Computed values

La2Pd4GaAl3 [P-4m2] by HSE06 (remark: doubtful) → DOS within ~0.2 eV of E_F 0.575 states/eV per atom
MgScCuZn [P-43m, No. 215] by HSE06 (remark: doubtful: it includes the strain energy of another functional's geometry) → energy difference ΔE with respect to the F-43m ordered configuration 52.42 meV per atom
TiVCSi [P-3m1, No. 164], -2.4% uniaxial strain along [0001], other dimensions held by AM05 → calculated bandgap energy 0.00 eV
C6H4N2Se [P21/c, No. 14], at 6 GPa by PET-OMAD-S+D3(BJ) (machine-learned potential) → lowest optical-branch frequency at the BZ center (negative for an imaginary mode) 43.96 cm^-1
Li2SrSnSe4 [I-42m, No. 121] by B3PW91 → average volume per atom 26.0 Å³/atom
PbTi3O7 [P21/m, No. 11] by AM05 → calculated direct gap E_g,dir 2.386 eV
ScWFe [Imma] by PBEsol → average volume per atom 15.6 Å³/atom
Cr3Ge [Pm-3n, No. 223] by HSE06 (remark: doubtful: it includes the strain energy of another functional's geometry) → formation energy per atom 0.72 eV/atom
Co2Pt2PdMn2Ni [C2/m, No. 12] by r2SCAN → K_0 178 GPa
orpiment (As2S3) by r²SCAN0 → calculated bandgap energy 3.61 eV; vs lab value: band gap = 2.5 eV (monoclinic)
CaAuCd3 [I4mm, No. 107] by HSE06 → K_0 48 GPa
LiMgAg2Au3 [C2, No. 5] by PBEsol → lowest optical-branch frequency at the BZ center (negative for an imaginary mode) 45.29 cm^-1
InGa3Se4 [R3m, No. 160], on the lattice of InGa3S4 by HSE06+D3 → calculated bandgap energy 1.77 eV
C6H4S4 [P21/c, No. 14], at 3 GPa by DD-RSH-CAM → calculated bandgap energy 2.47 eV
Hf5W4 [I4/mmm, No. 139] by r2SCAN → formation energy per atom 0.09 eV/atom
BiAlBr6 [R-3, No. 148] by r²SCAN+D3(BJ) (remark: doubtful: it includes the strain energy of another functional's geometry) → formation energy per atom -1.17 eV/atom
Ca2HfFeO6 [Fm-3m, No. 225], on the lattice of Ba2HfFeO6 by PBEsol+SOC → DOS within ~0.2 eV of E_F 0.389 states/eV per atom, maximum atom-resolved spin moment 1.692 μ_B, maximum absolute site-resolved orbital moment m_orb 0.067 μ_B
VRhAu [I4mm, No. 107], on the lattice of NbRhAu by vdW-DF-cx → DOS within ~0.2 eV of E_F 0.889 states/eV per atom, mean Fermi velocity ⟨v_F⟩ 2.319 10⁵ m/s, spin polarization near the Fermi level 8.58 %, maximum atom-resolved spin moment 0.336 μ_B
Ni2AgCuSn4 [P-3m1] by HSE06 → average volume per atom 18.8 Å³/atom
MnAuCoGe [F-43m, No. 216] by r²SCAN+SOC → magnetic moment 1.55 Bohr magnetons per atom
Li3AgI4 [Amm2, No. 38] by HSE06 → energy difference ΔE with respect to the I-42m ordered configuration 0.618 meV per atom
Mg6TiO8 [Fm-3m] by SevenNet-0 (machine-learned potential) → polycrystalline shear modulus in the Voigt-Reuss-Hill approximation 73.36 GPa, Hill-averaged Young's modulus 184.8 GPa, elastic stiffness coefficient c11 201.7 GPa, elastic stiffness coefficient c12 91.30 GPa, elastic stiffness coefficient c44 88.75 GPa, Poisson's ratio ν_H in the Hill approximation 0.260
C7H5Br2NO2 [P-1, No. 2], +2% uniaxial strain along [010], other dimensions held by HSE06+D3(BJ) (remark: doubtful) → effective mass of electrons 5.37 mₑ
LaCo2B2 [I4/mmm, No. 139], +1.5% uniaxial strain along [001] by r2SCAN → a-axis length 3.572 Å, lattice constant c 10.41 Å, density ρ 6.960 g/cm³, average nearest-neighbor distance 2.195 Å, smallest first-neighbour distance of boron 1.973 Å, maximum first-shell B–neighbour separation r_max 1.973 Å; vs lab value: unstrained LaCo2B2 (ThCr2Si2 type, I4/mmm): a = 3.61, c = 10.2 Å (polycrystal, powder X-ray diffraction)
CH3I [P21/c, No. 14] by rVV10 → average volume per atom 15.7 Å³/atom
HgCd3Zn4Te8 [R3m], +1.2% shear strain between [0001] and [1-100] by AK13 → calculated bandgap energy 1.41 eV
SnZn2SeS2 [C2/m, No. 12] by HSE06 → effective mass of electrons 0.52 mₑ
Cr3Co13 [Amm2] by PBEsol (remark: doubtful) → DOS within ~0.4 eV of E_F 1.436 states/eV per atom, spin polarization near the Fermi level -17.21 %, maximum atom-resolved spin moment 1.414 μ_B
BaRh3Zn2 [P6/mmm, No. 191] by HSE06 → lowest optical-branch frequency at the BZ center (negative for an imaginary mode) 38.26 cm^-1
ZrSn3Se8 [P-3m1, No. 164] by r²SCAN+rVV10 (remark: doubtful: it includes the strain energy of another functional's geometry) → formation energy per atom -0.67 eV/atom
Fe2Mn3Pt2Ni [Amm2, No. 38] by PET-OMat-S (machine-learned potential) (remark: doubtful: it relaxed to a cell whose proportions differ from the given one's by over 8%; without LO-TO splitting) → maximum zone-center phonon frequency (no LO-TO splitting) 257 cm^-1
K2Cu3Br5 [C2/m] by PBEsol → formation energy per atom -0.90 eV/atom